Calculated properties

Within B3LYP, corundum-type vanadium(III) oxide (space group R3̄c, no. 167) is found to have an a-axis length of 5.057 Å and a lattice parameter c of 13.987 Å. Measurements on V2O3 (R-3c) find a = 4.952, c = 14.005 Å (corundum, 298 K).

Within G0W0 from HSE06, CsErZnTe3 (space group Cmcm) (on the r2SCAN+rVV10 structure) (remark: 4f levels left out) is found to have a theoretical direct gap E_g^dir of 2.83 eV. In experiments on it, the band gap is 2.12 eV (orthorhombic, approximate).